Computed values

r2SCAN gives YCuGe2 (#11) an unscreened free-electron (Drude) plasma energy of 2.59 eV, a lowest of the three principal unscreened plasma energies of 2.10 eV, a position of the lowest plasmon resonance of 15.67 eV, a solar absorptance at zero transmittance of 42 %, a light transmittance τv of a 10 nm layer of 18 % and a width of the hyperbolic region of 0.00 eV.

r2SCAN predicts that YZr2Ru3 (#123) has an unscreened free-electron (Drude) plasma energy of 5.18 eV, a lowest of the three principal unscreened plasma energies of 5.09 eV, a position of the lowest plasmon resonance of 11.58 eV, a solar absorptance at zero transmittance of 45 %, a light transmittance τv of a 10 nm layer of 28 % and a width of the hyperbolic region of 0.00 eV.

r2SCAN predicts that Y2Ni3AgSi4 (#115) has an unscreened free-electron (Drude) plasma energy of 4.97 eV, a lowest of the three principal unscreened plasma energies of 4.00 eV, a position of the lowest plasmon resonance of 17.12 eV, a LSPR quality factor −ε′/ε″ (λ = 633 nm) of 0.04, a solar absorptance at zero transmittance of 44 % and a light transmittance τv of a 10 nm layer of 34 %.

r2SCAN predicts that PdPtZn6 (#123) has an unscreened free-electron (Drude) plasma energy of 8.15 eV, a lowest of the three principal unscreened plasma energies of 8.06 eV, a position of the lowest plasmon resonance of 14.28 eV, a LSPR quality factor −ε′/ε″ (λ = 633 nm) of 1.5, a solar absorptance at zero transmittance of 22 % and a light transmittance τv of a 10 nm layer of 39 %.